AuLaScSi2 (space group I-4m2, tetragonal) / r²SCAN / resistivity ρ at 300 K 76.0 μΩ-cm
HfTi2Zn (space group I4/mmm, tetragonal), using the Ti2NbZn cell parameters / PBEsol / resistivity ρ at 300 K 39.0 μΩ-cm
VNb3 (space group Fm-3m), on the lattice of TiNb3 / PBEsol / resistivity ρ at 300 K 28.2 μΩ-cm
BaSrZn4 (space group Imm2, orthorhombic) / PBEsol / resistivity ρ at 300 K 63.8 μΩ-cm
N4TiW2Zr (space group Amm2, orthorhombic), using the TiNbW2N4 cell parameters / PBEsol (remark: doubtful) / resistivity ρ at 300 K 27.2 μΩ-cm
CMoZr (space group P31m, trigonal), using the TiMoC cell parameters / PBEsol / resistivity ρ at 300 K 66.1 μΩ-cm
Al4MgY (space group P-3m1, trigonal) / PBEsol / resistivity ρ at 300 K 25.1 μΩ-cm
CN5Ta6 (space group P-6m2, hexagonal) / PBEsol / resistivity ρ at 300 K 23.1 μΩ-cm
MoGaSb (space group I4mm), on the lattice of MoAlSb / r²SCAN (remark: doubtful) / resistivity ρ at 300 K 42.1 μΩ-cm
CHfNZr (space group I41md, tetragonal) / r²SCAN / resistivity ρ at 300 K 12.9 μΩ-cm
MgNi4Ti (space group F-43m, cubic) / r²SCAN / resistivity ρ at 300 K 30.6 μΩ-cm
TaZn (space group P4/mmm, tetragonal) / PBEsol / resistivity ρ at 300 K 10.8 μΩ-cm